Calculated properties

We ran r2SCAN+rVV10 on one Zr atom on a free-standing graphene membrane with an O-substituted one-ring nanopore (6 C atoms missing, 6 rim atoms replaced by O) (where it lands) (remark: the spin state depends on the k-mesh) and found that its site-projected moment of Zr (Hirshfeld scheme) is 2.69 Bohr magnetons and its total spin magnetic moment is 2.17 Bohr magnetons.